DFT results

When MgV5O12 (C2) (-2% uniaxial strain along [100]) is calculated with HSE, the maximum distance from Mg to its first-shell neighbors is 2.174 Å and the ⟨ε⊥⟩ is 0.633 %.